Computed values

With DD-PBE0 on HSE06 geometries, we obtain for a substitutional Co impurity at the Ge site in tetragonal GeO2 (charge -2, spin 3/2, about D2h symmetry, nucleus: Co with 6 O at 2.01 Å, part of the defect and with the most spin) (remark: not checked against measurements) a quadrupole coupling eQVzz/h of ⁵⁹Co of -139 MHz.